Ca2BeReN4 in I-4, tetragonal was studied in r2SCAN+rVV10, where its volume equals 12.5 Å³ per atom.